* gas-phase ion-pair process e⁻ + YH$_{2}$(OH) → YH$_{2}$⁺ + OH⁻ + e⁻: ωB97M-V//ωB97X-D3(BJ) (remark: not checked against measurements) reaction threshold energy from thermochemistry at 0 K 10.11 eV